Simulation summary

When triclinic In<sub>4</sub>Ga<sub>4</sub>Te<sub>7</sub>I [P1] (middle pair) is calculated with MS0 (remark: doubtful: it includes the strain energy of another functional's geometry), the pair interaction energy (negative = attractive) is 0.383 eV.
When neutral Hf on the Ti site in trigonal hafnium zirconium titanium nitride HfZr<sub>2</sub>TiN<sub>4</sub> [P3m1] (32-atom cell, from the pure elements) is calculated with GGA-PBEsol, the formation energy E<sub>f</sub> is -0.3 eV.
When Tl substituting for Hg in zinc-blende HgSe [F-43m] (1 in 16) is calculated with r²SCAN, the substitutional energy is 0.2 eV.
We ran GGA-PBEsol on monoclinic K<sub>2</sub>Rh<sub>2</sub>Se<sub>3</sub>S [Cm] (remark: doubtful) and found that its ⟨ε<sub>∞</sub>⟩ is 11.45 and its polarization-averaged long-wavelength refractive index is 3.384.